Calculated properties

compound  symmetry  case  method  remark  result
Pd substituted for one Si atom 4.5 Å below the Si-terminated hexagonal MoSi₂(101̄1) surface  -  -  RPBE on rescaled rev-vdW-DF2 geometries  the same calculation in rev-vdW-DF2 missed its lab check on pure metals  substitutional energy of Pd at the Si site (μ_Pd and μ_Si from the pure solids) 1.39 eV
rearranged form of amorphous SiO2 with F  -  one impact of a neutral 25 eV Ar atom, incident along the normal, aimed at a point 0.1 Å from the highest atom, which is F, on a line that passes 0.10 Å from F 0.8 Å above the top and 1.02 Å from Si 0.4 Å below the top, slab at 0 K, depths below the host's highest atom, negative above it  r2SCAN molecular dynamics  one trajectory, not a mean; a learned potential made the glass  distance from the impinging particle to its closest neighbor after 1.2 fs of simulation time 3.22 Å; distance from the impinging particle to its closest neighbor after 7.1 fs of simulation time 2.57 Å; distance from the impinging particle to its closest neighbor after 13.1 fs of simulation time 1.94 Å; distance from the impinging particle to its closest neighbor after 20 fs of simulation time 1.54 Å; distance from the impinging particle to its closest neighbor after 41.5 fs of simulation time 2.89 Å; distance from the impinging particle to its closest neighbor after 74.8 fs of simulation time 3.09 Å
rock-salt MgO with 4 Sc for Mg and 2 Mg vacancies per 16 formula units  -  most stable ordering found, relaxed to zero stress, space group C2/m, pc axes ordered a ≤ b ≤ c, single domain at 0 K, clamped lattice  r2SCAN+rVV10 with PBEsol's Born charges and ε∞  this method missed its lab check; r2SCAN+rVV10 misses the rise in permittivity seen in real (Be,Mg)O films  mean static relative permittivity 13.0; total (electronic + ionic) dielectric constant along a 13.0; total (electronic + ionic) dielectric constant along b 13.0; c-axis static κ 13.0
monoclinic ZrO₂  -  complex formed by a substitutional Si impurity at the Zr site and a substitutional Ge impurity at the Zr site, charge -1, spin 1/2, about C1 symmetry, nucleus: Ge with 3 O at 1.82 to 1.87 Å, part of the defect and with the most spin  PBEsol on HSE06 geometries  this charge is never the stable one  C_Q(⁷³Ge) 27.2 MHz; spin density integrated over the atom's Voronoi cell 0.422 electrons
Ta occupying Si sites at the coincidence-lattice interface of tetragonal MoSi₂(110) against Ti-terminated TiN(111)  -  substituting on the most open Si site, one solute atom per 0.71 nm², matched at 4:9 surface cells, rotated by 0.1°, TiN strained by 0.9% and 0.6%  r2SCAN meta-GGA  not checked against measurements; an idealized interface, with no sites tried inside the TiN  ΔE_seg from a substitutional site in bulk MoSi₂ (negative = attractive) -1.01 eV
zinc-blende ZnS(110) with 1 ML of H₂S (one per surface Zn), one-third dissociated into SH and H  -  band of the less bonded S-H stretch of hydrogen-bonded SH2 bonded to Zn (the lower in wavenumber of 2 such; one mode per cell) at the reacting site after the step S-H* + SiMe3(NMe2) → S-SiMe3* + HNMe2, A_cell = 1.2 nm²  DFT (PBEsol)  the product may have lower forms  avg. bond length (stretching bonds) 1.383 Å
amorphous In-Ga oxide (In:Ga = 2:1)  -  O atom (bonded to 2 In and 1 Ga; 2.86 Å from the defect) at interstitial H (charge -1; as H on metal; nearest metals Ga at 1.6 Å, In at 2.1 Å, Ga at 3.0 Å, Ga at 3.1 Å and Ga at 3.4 Å)  r2SCAN meta-GGA  such values missed their lab check; a learned potential made the glass; usually not the lowest form at this charge  C_Q (e²qQ/h) of ¹⁷O 5.31 MHz; quadrupolar asymmetry 0.86
amorphous Ga-Zn oxide (Ga:Zn = 5:1)  -  O atom (neighbours Ga at 1.80 Å (which has 4 O), Ga at 1.82 Å (5 O), Zn at 2.09 Å (5 O); 3.04 Å from the defect) at an O vacancy (charge +2; the missing O was bonded to 3 Ga; nearest metals Ga at 2.6 Å, Ga at 2.7 Å, Ga at 2.8 Å, Ga at 3.0 Å and Ga at 3.4 Å), 1 eV broadening, energy scale calibrated to ZnO's measured peak  LAK with a full core hole on r2SCAN geometries  such values missed their lab check; a learned potential made the glass  leading-edge position of the O K-edge XAS at σ_abs = 0.25 Mb 532.22 eV; O K-edge XAS centroid (528–548 eV) 539.03 eV; energy position of peak 1 of 2 in the O K-edge X-ray absorption near-edge structure 534.7 eV; O K-edge absorption peak energy (2nd of 2 peaks) 540.4 eV
β-Si₃N₄(0001) covered with NH₂ (6.0 nm⁻²) and NH (6.0 nm⁻²)  -  band of the bend of NH bonded to two Si (the lower in wavenumber of 2 such; one mode per cell) at the reacting site after the step N-H* + SiHCl3 → N-SiHCl2* + HCl, A_cell = 1.5 nm²  r2SCAN+rVV10  such values missed their lab check in r2SCAN+rVV10; the product may have lower forms  vibrational frequency in the harmonic approximation 911 cm⁻¹; ν̃_harm with H replaced by ²H 664 cm⁻¹
Si–Ge bond cleavage in SiH₂(GeH₃)-GeH₃ (a cluster model of SiGe) by HF together with H₃O⁺ in aqueous solution  -  with 3 extra water molecules treated explicitly, 1 mol L⁻¹ preassembled etchant, via an associative pathway  PBE0-D3(BJ)/SMD//B3LYP-D4  this method missed its lab check; in ωB97M-V/SMD it lies below a neighboring minimum, so is no barrier from that side  ΔG(separated reactants → TS3) at 25 °C with 2 H transfers in TS3 127.3 kJ/mol
Ru at the Mo(001)/TiN(001) coincidence interface  -  solute in place of Mo, 3.1 Å away from the interface plane, areal density one solute per 0.79 nm², 8:9 cell matching, rotation angle 45°, TiN in-plane strains of -0.7% and -0.7%  r2SCAN meta-GGA  not checked against measurements; an idealized interface, with no sites tried inside the TiN  dopant or impurity segregation energy, bulk Mo substitutional site as zero (negative if trapped) -1.09 eV
InGaZnO₄  P2/m  complex formed by a missing Zn atom and a substitutional W impurity at the In site, ordered-cation cell, In site, coordination number 6 (O), d_avg = 2.19 Å, M = 1 μB (q = +2), M = 0 μB (q = +1)  r2SCAN meta-GGA  one charge would lose its carrier to a band  mass-weighted atomic displacement between the relaxed +2 and +1 charge states 1.14 amu^½ Å; maximum atomic displacement between charge states +2 and +1 0.07 Å
Al(CH₃)₂Cl* → Al(CH₃)Cl* + CH₃* over CoAl(110) terminated by Al and Co, PF₃ precoverage 3.3 nm⁻²  -  lateral cell area: 0.91 nm²  RPBE//rev-vdW-DF2  -  E_a,app (from the gas-phase reactant) 0.64 eV; ΔE_TS relative to the clean surface (gas-phase reference for both) 0.85 eV
product complex (PC) for TiHCl₃ + H₂ → TiH₂Cl₂ + HCl (protolysis, gas phase)  -  singlet spin state  ωB97X-D3(BJ)  -  entropy relative to the separated reactants at 298 K and 1 bar -93.7 J/(mol K); Σq_Hirshfeld (atoms of reactant 1) -0.07 e
a-GaZnO (Ga:Zn = 1:1)  -  O atom (bonded to 2 Ga and 1 Zn; 2.64 Å from the defect) at an O vacancy (charge +2; the missing O was bonded to 2 Ga and 1 Zn; nearest metals Ga at 1.7 Å, Ga at 2.0 Å, Zn at 2.3 Å, Ga at 2.6 Å and Ga at 2.7 Å)  r2SCAN meta-GGA  not checked against measurements; a learned potential made the glass; without the cell's charged background, about 0.2 eV higher per unit of positive charge; with the core hole its sign may differ  O 1s binding energy shift in the initial-state approximation, relative to the O mean in the pristine film 0.46 eV; initial-state contribution to the O 1s binding energy shift, referenced to the same atom with no defect present 0.30 eV
gaseous Ni(CO)3(OH2)  -  name: aquatricarbonylnickel  binary-encounter-Bethe (BEB) theory on G0W0 levels//ωB97X-D3(BJ)  not checked against measurements  maximum of the total ionization cross section σ_ion(E) for electron collisions 16.2 Å²; electron ionization (EI) cross-section peak energy 101 eV
cyclo[CCHCHCHCH] adsorbed on Al-terminated Ni2Al3(10-11)  -  -  optB88-vdW//rev-vdW-DF2  the same calculation in rev-vdW-DF2 missed its lab check  E_form using CH₄ gas and H₂ gas as references 4.68 eV
N on O's site near the interface of amorphous Al2O3 on amorphous InGa3Zn2O8  -  6.3 Å into the amorphous InGa3Zn2O8 from interface 1, at a site bonded to 1 Ga + 2 In + 1 Zn, Fermi level at the VBM of amorphous InGa3Zn2O8, against N2 molecules and O2 molecules  HISS  one site in one model; includes a wider rearrangement of the stack; not converged with the cell's size; an unsure charge correction; not checked against measurements  E_f (q = +5) -9.85 eV; E_f (q = +3) -4.41 eV
bare GaN(10-10)  -  reaction NH3 → NH2* + H* (dissociative adsorption), 0.99 nm² cell  ωB97M-V//r2SCAN+rVV10  r2SCAN+rVV10 missed its lab check on barriers  transition-state energy relative to the adsorbed state 0.29 eV; energy of the transition state above the separated reactants -1.31 eV; reverse barrier height E_b,rev 0.38 eV
corundum (Al₂O₃)  -  complex formed by a substitutional Y impurity at the Al site and a substitutional C impurity at the Al site, ground-state structure at each charge state q  HSE06 hybrid DFT  the supercell may bias an open shell's anisotropy; a charge isn't stable at this strain; not checked against measurements  formation enthalpy change of the defect in charge state 0 with +2% equibiaxial strain in the (001) plane -467 meV
Mo₄₈Si₁₂N₄₀ with an amorphous structure  -  amorphized by a melt-quench cycle  r2SCAN on PBEsol geometries  a learned potential made the glass  g(E_F) 0.43 states/(eV atom)
amorphous Ta₃N₅ network  -  reaction Ta-N + H2 → Ta-H + H-N of one molecule with one Ta-N bond, for one 2.15 Å Ta–N linkage taken as typical, its attacked Ta having 6 bonds to N and its outgoing N bridging 4 Ta at 77°, 103° and 163° to the linkage  transition-state theory on r2SCAN+rVV10  not checked against measurements; a learned potential made the glass; other bonds change too; may be several orders of magnitude too high; the search is unsure in glasses with a metal; the attacked bond doesn't fully break; no tunnelling or back reaction  lg k at 25 °C (rate constant k in s⁻¹, reactant molecule already beside the bond) 11.0; log10 of the number of reactions per bond per second at 25 °C when equilibrated with the gas at 1 bar -25.5
rutile TiO₂  -  substitutional Mn impurity at the Ti site, charge -1, spin 2, about D2h symmetry, nucleus: Ti with 6 O at 1.89 to 2.00 Å, 2.9 Å from the atom with the most spin, mean of 2 alike  PBEsol on HSE06 geometries  -  spin density integrated over the atom's Voronoi cell 0.037 electrons
a free-standing (101) film of 3 cation layers cut from tetragonal (P42/nmc) HfO2  -  indexed on a 3.6 × 3.6 × 5.2 Å cell, bare  HSE06 on r2SCAN+rVV10 geometries  not checked against measurements; it may have no barrier to the lower form; only metastable  surface formation energy (mean of both faces) 1.19 J m-2; ΔE vs. bulk monoclinic (P21/c) 708.2 meV per cation; abs(E_vac(top face) − E_vac(bottom face)) 0.00 eV
a-InGaO (In:Ga = 1:2)  -  interstitial H (charge -1; with two electrons trapped on metals)  r2SCAN meta-GGA  not checked against measurements; a learned potential made the glass; without the cell's charged background, about 0.2 eV higher per unit of positive charge; with the core hole its sign may differ; some sites may ionize in a larger cell; some sites aren't minima in HSE06; most sites include a lasting rearrangement of the glass; most sites are probably less stable than at charge +1  average over 33 defect sites of the mean initial-state O 1s core-level binding-energy shift of non-hydroxyl O atoms within 4 Å of the defect, relative to the same atoms without the defect -0.03 eV; initial-state O 1s BE shift (avg. over non-OH O within 4 Å of the defect vs. same atoms without it, min. of 33 sites) -0.24 eV; highest of 33 per-site averages of the initial-state O 1s XPS binding energy shift for non-hydroxyl oxygen within 4 Å of the defect, with respect to the same atoms in its absence 0.21 eV
bare Ir(111)  -  band of the antisymmetric deformation of CH3 bonded to N (mixed with the umbrella of CH3 bonded to N; the higher in wavenumber of 2 such; 16 modes per cell) at the reacting site after the step Hf(NMe2)4 → Hf(NMe2)3* + NMe2*, 1.0 nm² cell  r2SCAN+rVV10  such values missed their lab check in r2SCAN+rVV10; the product may have lower forms  intensity-weighted mean harmonic frequency 1475 cm⁻¹; ν̃_harm with H replaced by ²H 1056 cm⁻¹
a-InGaO (In:Ga = 1:1)  -  In atom (neighbours O at 2.06, 2.08, 2.15, 2.24, 2.40 and 2.56 Å; nearest metal Ga at 3.06 Å; 5.25 Å from the defect) at an O vacancy holding one H (charge 0; as H on metal; the missing O was bonded to 3 In and 1 Ga; nearest metals Ga at 2.1 Å, In at 2.5 Å, In at 2.7 Å, In at 3.2 Å and In at 3.2 Å)  r2SCAN meta-GGA  not checked against measurements; a learned potential made the glass; this method's Ga and In couplings were 30 to 70% too small in two measured radicals; the isotropic part lacks core polarization; this form is never the stable one in HSE06  A_iso(¹¹⁵In) 46.8 MHz; ¹¹⁵In HFCC (smallest-magnitude principal component) 43.0 MHz; ¹¹⁵In hyperfine interaction along the principal axis of second-strongest coupling 43.4 MHz; principal value of A(¹¹⁵In) with the largest magnitude 54.1 MHz
otherwise hydrogen-terminated Si(110) surface  -  band of the Si-H stretch of SiH bonded to three Si (4 modes per cell) beside the reacting site before the step GaCl3(g) → GaCl2* + Cl* (at two bonded surface atoms (bare Si and bare Si)), A_cell = 1.3 nm²  r2SCAN+rVV10  -  avg. bond length (stretching bonds) 1.495 Å; axial component of the bond's Cartesian interatomic force constant 15.8 eV/Å²
β-Ga₂O₃  -  substitutional Ca impurity at the Ga site, Ga site with O coordination number 6 and average bond distance 2.00 Å, supercell moment 1 μB for charge 0, 0 μB for charge -1  DD-r2SCAN  -  acceptor ionization energy (0/−) 1.56 eV; acceptor level (0/−) below E_c 3.98 eV
germanium (100) surface (2×1) whose dimers each carry one hydrogen atom and one OH group, with all the groups on the same side of the row  -  O atom (in HO4Ru; bonded to Ru) of reacted RuO4 (turned into HO4Ru (with H from the slab, on Ge)), adsorbed at a surface density of 0.78 × 10¹⁴ per cm²  r2SCAN ΔSCF on r2SCAN+rVV10 geometries  not checked against measurements; other products may be lower; less sure, as electrons probably drifted into a level that the hole pulls down  O 1s XPS chemical shift referenced to the O atom bonded to Ru in the free RuO₄ molecule -4.13 eV; final-state term of ΔBE(O 1s) vs. gas-phase RuO₄ (reference O bonded to Ru) -2.27 eV
a-In–Ga–Zn–O with cation ratio In:Ga:Zn = 2:1:2  -  13 non-hydroxyl O atoms (those within 4 Å of the defect) at interstitial H (charge -1; as a hydroxyl; nearest metals Zn at 2.6 Å, Zn at 2.7 Å, In at 2.7 Å, Ga at 3.0 Å and Zn at 3.2 Å)  r2SCAN meta-GGA  not checked against measurements; a learned potential made the glass; it may ionize in a larger cell; metals trap two of the electrons, and in HSE06 such forms are almost never as stable as charge +1; includes a lasting rearrangement of the glass; without the cell's charged background, about 0.2 eV higher per unit of positive charge  mean O 1s binding energy shift in the initial-state approximation, relative to the same atoms without the defect -0.07 eV
a shorted capacitor of polar (Pca21) Hf0.5Zr0.5O2 (001) between O-ended RuO2(100) electrodes  -  8 cation planes thick, ordered alloy, rutile RuO2 strained to fit the film, abrupt single-domain model, polarization counted from cubic fluorite, with 1/2 O removed and 1/2 F added for each outermost cation at its top interface, at the bottom electrode  spin-polarized r2SCAN+rVV10 on geometries relaxed without spin  the same calculation in r2SCAN+rVV10 missed its lab check; an electrode reconstructed; sensitive to spin; includes any change in the interface's bonding  change in electron Schottky barrier height on polarization reversal (P away from minus toward the electrode) 1.73 eV